Simulation summary

## Ga2Co9Ru6Eu2 (space group R-3m)
PBE+U results
heat of formation: 0.11 eV atom⁻¹

## ordered Cs0.5Rb0.5F (space group R-3m)
RPBE results
heat of formation: -2.55 eV atom⁻¹